r2SCAN+rVV10 run on Cu5/Pt(111), most stable of the structures adsorbed flat (remark: the program warned about an electronic state) finished: shortest Cu-Cu distance in the cluster = 2.48 Å, shortest distance to a surface Pt atom = 2.47 Å, Q_Bader of the cluster = 1.17 e, Σm_Hirshfeld over the cluster atoms (spin only) = 0.0 μB, cluster/support interaction energy with the isolated cluster kept at its adsorbed geometry (positive for attraction) = 11.18 eV
DFT-HSE06 run on α-GaN, interstitial iron, charge +3, spin 5/2, about C3v symmetry, nucleus: N with 4 Ga at 1.96 to 2.02 Å, 2.53 Å from the atom with the most spin, mean of 3 alike finished: ¹⁴N isotropic hyperfine coupling constant = 2.64 MHz, axial part b of the ¹⁴N hyperfine interaction (A∥ = a_iso + 2b) = 1.04 MHz, CQ(¹⁴N) = -0.83 MHz, asymmetry parameter η = 0.17, Voronoi atomic spin population ρ = 0.075 electrons, atomic s spin population ρs (PAW sphere) = 0.005 electrons
LAK on r2SCAN geometries run on In-Ga-Zn oxide (amorphous, 1:1:2 metal atomic ratio), In atom (bonded to 5 O; 3.47 Å from the defect) at an O vacancy holding one H (charge +1; as H on metal; the missing O was bonded to 1 In and 2 Zn; nearest metals Zn at 1.8 Å, Zn at 1.9 Å, In at 2.8 Å, Zn at 2.8 Å and Zn at 3.3 Å) (remark: such values missed their lab check, which had only other elements; a learned potential made the glass) finished: ¹¹⁵In quadrupolar coupling constant C_Q = 301 MHz
r2SCAN+rVV10 run on 2L WSe2 (R-type, AbA BcB → AbA CaC sliding), compressive normal stress of 8 GPa across the layers, letters run bottom to top, capital letters denote anions (remark: not checked against measurements) finished: 2D stiffness coefficient C11 of a single layer = 132.2 N/m, 2D stiffness coefficient C12 of a single layer = 25.9 N/m
r2SCAN+rVV10 run on monoclinic (P21/c) HfO2 with Al on 12.5% of the cation sites and compensating vacancies on 3.12% of the O sites, with the dopants clustered on neighbouring sites, variable-cell relaxation to zero stress, Hf28Al4O62 supercell finished: average clamped static dielectric constant = 16.7, lowest principal low-frequency permittivity at constant strain, electronic plus ionic = 14.5, intermediate principal value of the clamped static dielectric tensor = 16.5, highest principal component of the static clamped-strain permittivity = 19.1
DFT-HSE06 run on β-Si3N4 (P63/m), carbon dopant on a silicon site, charge +1, spin 1/2, about Cs symmetry, nucleus: C with 3 N at 1.37 to 1.40 Å, part of the defect, 2.51 Å from the atom with the most spin finished: carbon-13 contact hyperfine coupling = 0.31 MHz, dipolar part of the ¹³C hyperfine interaction, (A∥ − A_iso)/2 = 0.84 MHz, Voronoi atomic spin population ρ = -0.001 electrons
DFT-r2SCAN run on Si (Fd-3m), ordered substitutional alloy with Al occupying 1/16 of the Si sites, charge-neutral Si15Al cell with F-43m symmetry, under [111] uniaxial tensile stress, remaining stresses zero finished: deformation energy ΔE at 1% strain in tension = 0.8 meV/atom, deformation energy ΔE at 2.5% strain in tension = 5.2 meV/atom, deformation energy ΔE at 5% strain in tension = 21.6 meV/atom, deformation energy ΔE at 7.5% strain in tension = 49.6 meV/atom, deformation energy ΔE at 10% strain in tension = 88.4 meV/atom, deformation energy ΔE at 12.5% strain in tension = 136.7 meV/atom
HSE06 on r2SCAN geometries run on amorphous InGaZnO4 of low density (5.24 g/cm³), In atom (bonded to 5 O at 2.06 to 2.33 Å), defect-free, quenched sample 5 (remark: such values missed their lab check, which had only other elements; a learned potential made the glass; the sign means little, as η is near 1) finished: ¹¹⁵In quadrupolar coupling constant C_Q = -258 MHz
scalar-relativistic Hartree-Fock run on an isolated pair of neutral Ga and In atoms, lowest electronic state found, spin-unrestricted (remark: unlike r2SCAN's) finished: 2M_S at R = 0.35 Å = 2
ωB97M-V//PBE0-D3(BJ) run on gas-phase reaction Zr(MeCp)(OtBu)3 → Zr(MeCp)(OtBu)2 + OtBu (remark: not checked against measurements) finished: bond dissociation enthalpy (BDE) at 298 K = 456.4 kJ mol⁻¹, free energy change ΔG for the reaction at 298 K, 1 bar = 398 kJ mol⁻¹, free energy change ΔG for the reaction at 500 K, 1 bar = 355 kJ mol⁻¹, free energy change ΔG for the reaction at 700 K, 1 bar = 313 kJ mol⁻¹
RPBE run on Ru self-diffusion along the Σ13 (31-40)[0001] symmetric tilt grain boundary in hcp Ru (remark: the same calculation in r2SCAN missed its lab check) finished: Ea along [0001], with any defect formation energy included = 2.36 eV, Ea along [5-720], with any defect formation energy included = 2.48 eV
DFT-r2SCAN run on amorphous In-Zn oxide (In:Zn = 1:5), In atom (bonded to 5 O; to 6 O without the defect; 2.51 Å from the defect) (the higher in shift of 2 such) at an O vacancy (charge +2; the missing O was bonded to 3 In and 2 Zn; nearest metals In at 2.5 Å, In at 2.5 Å, Zn at 2.5 Å, In at 2.6 Å and Zn at 2.7 Å) (remark: not checked against measurements; a learned potential made the glass; without the cell's charged background, about 0.2 eV higher per unit of positive charge; with the core hole its sign may differ) finished: initial-state contribution to the In 1s binding energy shift from the average over In atoms in the defect-free film = 0.29 eV, defect-induced initial-state shift in the In 1s binding energy of the same atom = 0.48 eV
r2SCAN+rVV10//rev-vdW-DF2 run on NbH3Cp2 adsorbed on Si-terminated NbSi2(10-12) (remark: the same calculation in rev-vdW-DF2 missed its lab check) finished: chemisorption or physisorption energy (negative if bound) = -1.64 eV, formation energy with Nb(s), CH4(g) and H2(g) as reference states = 10.39 eV
r2SCAN on r2SCAN+rVV10 geometries run on (101) surface of α-cristobalite SiO2 with a single-silanol density of 4.9 nm⁻², C atom (in C8H8O2Ru; bonded to H, 2 C and Ru; one of 4 alike) of the adsorbed product of the step Ru(chd)(CO)3 → Ru(chd)(CO)2* + CO (chd = 1,3-cyclohexadiene), surface coverage 0.61 nm⁻² (remark: the product may have lower forms) finished: Bader atomic charge q(C) in the electronic ground state = -0.05 e, Bader charge on C in the core-hole state, including the charge of the hole = -1.08 e, adsorbate Bader electron gain in the core-hole state (overstates charge transfer) = 0.10, max–min spread in initial-state C 1s chemical shifts among like atoms = 0.58 eV
harmonic transition-state theory on r2SCAN+rVV10//rev-vdW-DF2 run on CNH2* → NH2* + C* on Mo(111) (remark: the same calculation in rev-vdW-DF2 missed its lab check on barriers) finished: log10 of the forward rate constant in s⁻¹ at 200 °C = 4.1, log10 of the forward rate constant in s⁻¹ at 300 °C = 5.8, log10 of the forward rate constant in s⁻¹ at 400 °C = 7.0
r2SCAN-D4//ωB97X-D3(BJ) run on gas-phase dissociative electron attachment e⁻ + BH(OMe)2 → B(OMe)2 + H⁻ (remark: not checked against measurements) finished: thermochemical reaction threshold ΔE(0 K) = 3.65 eV
DFT-r2SCAN run on non-crystalline Ga2O3, O atom (bonded to 3 Ga; 2.29 Å from the defect) at an O vacancy holding one H (charge +1; as H on metal; the missing O was bonded to 3 Ga; nearest metals Ga at 1.8 Å, Ga at 1.9 Å, Ga at 2.4 Å, Ga at 3.3 Å and Ga at 3.6 Å) (remark: not checked against measurements; a learned potential made the glass; without the cell's charged background, about 0.2 eV higher per unit of positive charge; with the core hole its sign may differ) finished: initial-state contribution to the O 1s binding energy shift from the average over O atoms in the defect-free film = 0.60 eV, defect-induced initial-state shift in the O 1s binding energy of the same atom = 0.75 eV
LAK on r2SCAN geometries run on amorphous In-Zn oxide (In:Zn = 5:1), O atom (bonded to 3 In and 1 Zn; 3.66 Å from the defect) at interstitial H (charge -1; as H on metal; nearest metals Zn at 1.6 Å, In at 1.9 Å, In at 2.9 Å, Zn at 3.1 Å and In at 3.5 Å) (remark: such values missed their lab check; a learned potential made the glass; usually not the lowest form at this charge) finished: ¹⁷O quadrupole coupling C_Q (eQV_zz/h) = 3.63 MHz
scalar-relativistic LDA run on pair of neutral Lu and Tl atoms in vacuum, lowest electronic state found, relative to the separated-atom limit (remark: not checked against measurements; lacks spin-orbit coupling, which matters here) finished: interatomic potential at 2 Å = 3.750 eV, interatomic potential at 2.2 Å = 0.432 eV, interatomic potential at 2.4 Å = -1.146 eV, interatomic potential at 2.6 Å = -1.819 eV
HSE06-D3(BJ)//r2SCAN+rVV10 run on amorphous Al2O3 with 7.2 OH per nm², reaction GaCl3 → GaCl2* + Cl*, 1.11 nm² cell (remark: r2SCAN+rVV10 missed its lab check on barriers; a higher saddle may lie on the way; one patch of a glass that a learned potential made; other bonds change too; the slab has a lower form) finished: TS energy relative to separated reactants = -1.85 eV
r2SCAN on HSE06 geometries run on monoclinic HfZrO4 (Pc), aluminum dopant on a hafnium site, polar orthorhombic phase, Hf and Zr in alternate (001) planes, charge 0, spin 1/2, about C1 symmetry, nucleus: Zr with 7 O at 2.01 to 2.40 Å, 2.4 Å from the atom with the most spin (remark: a lower, rearranged state exists; the isotropic part lacks core polarization; in a test radical the isotropic part was over 25% off the all-electron value) finished: axial hyperfine parameter b of ⁹¹Zr (defined by A∥ = a + 2b) = -0.38 MHz
LC-ωPBE-D3(BJ)/SMD//B3LYP-D4 run on ring opening of SiF2O(SiH2O)2 (a cluster model for strained SiO2) by H3PO4 in water at the Si–O bond of SiF2-O, with 3 extra explicit water molecules and 1 M etchant, via an associative route (remark: this method missed its lab check) finished: G(reactant complex) − G(separated reactants) at 25 °C = 25.8 kJ mol⁻¹, relative Gibbs energy of intermediate 1 (adduct, 25 °C, separated reactants = 0) = 33.6 kJ mol⁻¹, Gibbs free energy of the second transition state (H transfer) relative to the separated reactants at 25 °C = 40.5 kJ mol⁻¹, ΔG of the second intermediate vs. separated reactants (adduct, 25 °C) = 42.3 kJ mol⁻¹, Gibbs free energy change from the isolated reactants to transition state 3 (silicon–oxygen bond scission) at 25 °C = 46.5 kJ mol⁻¹, G_rel of the product complex (25 °C, reference: infinitely separated reactants) = 10.7 kJ mol⁻¹
optB88-vdW//rev-vdW-DF2 run on CN overlayer on CoSi(100) with both Co and Si exposed, 1.17 nm² surface supercell (remark: not checked against measurements; the surface itself rearranges; at best metastable in rev-vdW-DF2; lies above a mixture of thinner and denser layers in rev-vdW-DF2) finished: mean formation energy per adsorbate at 10.2 per nm², referenced to CH4(g), NH3(g) and H2(g) = 2.74 eV
PBE0-D3(BJ) run on gas-phase reaction Zn(nPr)Cl → ZnHCl + propene finished: transition-state imaginary wavenumber (magnitude) = 817 1/cm, r‡(C···H), breaking = 1.682 Å, r‡(Zn···C), breaking = 2.053 Å, forming Zn-H bond length in the transition state = 1.665 Å